When the initial uptake of MoCl5 after the inhibitor pyridine (100 Pa; a layer with a one-molecule gap in each cell wherever it stays) on clean Cu(111) surface versus an a-SiO2 surface with 4.1 OH groups per nm² (precursor at 10 Pa) is calculated with transition-state theory on rev-vdW-DF2//r2SCAN+rVV10 (no better than guessing on published processes) (remark: this method missed its lab check on sticking probabilities; first steps on ideal surfaces, not a film's selectivity; one patch of a glass that a learned potential made; the slab has a lower form; this approach missed its lab check on selectivity), the log10(R_Cu(111)/R_SiO2) for uptake at 250 °C is 2.0, the log10(R_Cu(111)/R_SiO2) for uptake at 400 °C is 2.5 and the log10(R_Cu(111)/R_SiO2) for uptake at 550 °C is 1.9.